Simulation summary

Within hybrid DFT (HSE06), the phosphorus–hydrogen complex (P$_\text{Si}$–H$_\text{i}$) in zirconium silicate (I4$_{1}$/amd) (charge-state-specific ground-state geometry) (remark: not checked against measurements) is found to have a formation energy relative to the unstrained crystal at +1.5% hydrostatic volume strain, charge -2, Fermi energy at the valence band edge of -204 meV, a change in defect formation energy at -2% biaxial strain in the (001) plane for charge state -2, with the Fermi level at the VBM of 21 meV, a change in defect formation energy at +2% biaxial strain in the (001) plane for charge state -2, with the Fermi level at the VBM of -119 meV, a ΔE$_{form}$ (-1% strain, uniaxial stress ∥ [100], q = -2, E$_{F}$ at VBM, most stable orientation) of -6 meV and a ΔE$_{form}$ (+1% strain, uniaxial stress ∥ [100], q = -2, E$_{F}$ at VBM, most stable orientation) of -28 meV.